Calculated properties

Fe2 K1 Se3 in Cmcm, No. 63 by r2SCAN+rVV10 => density ρ 4.29 g/cm^3, signed distance to the hull of all other phases (positive above) -25 meV atom⁻¹, cohesion energy 3.90 eV per atom